Simulation summary

## TeSe (C2), neutral Te vacancy (site 2 of 2), 36-atom cell, Se-rich
PBE+D3 results
remark: doubtful: it includes the strain energy of another functional's geometry
formation energy: 1.1 eV

## ZrOSe (P4/nmm), neutral Se-site vacancy (V_Se), 24-atom supercell, referenced to the pure elements
DFT (PBEsol) results
formation energy: 2.7 eV

## Bi3Te2Se (P3m1), neutral Se-on-Te antisite (site 4 of 4), 36-atom cell, from the pure elements
DFT (LDA) results
remark: doubtful: it includes the strain energy of another functional's geometry
formation energy: -0.3 eV

## BaCl2 (Pnma), neutral Ba vacancy, 24-atom cell, Cl-rich
DFT (r2SCAN) results
remark: doubtful: it includes the strain energy of another functional's geometry
formation energy: 1.1 eV

## Fe6PtNi (P4/mmm), neutral Fe-site vacancy (V_Fe) (next to 10 Fe and 4 Pt), 32-atom supercell, referenced to the pure elements
rev-vdW-DF2 results
remark: doubtful: it includes the strain energy of another functional's geometry
formation energy: 1.8 eV

## Na6TlBi (R-3m), neutral Na vacancy (next to 1 Bi, 10 Na and 3 Tl), 32-atom cell, from the pure elements
DFT (LDA) results
remark: doubtful: it includes the strain energy of another functional's geometry
formation energy: 0.5 eV

## HfGe2SiO8 (Cmmm), neutral Ge-site vacancy (V_Ge), 24-atom supercell, referenced to the pure elements
DFT (PBEsol) results
formation energy: 9.9 eV

## SnSi2Ge3 (P3m1), neutral Ge antisite on the Sn site (Ge_Sn), 24-atom supercell, referenced to the pure elements
MACE-MPA-0 (machine-learned potential) results
formation energy: -0.2 eV